DFT-r2SCAN run on KPd2O3 [R-3m] finished: calculated E_gap = 0.6 eV
r2SCAN+rVV10 run on TlNb12As4Te12 [Cm] finished: magnetization M = 0.0 Bohr magnetons per atom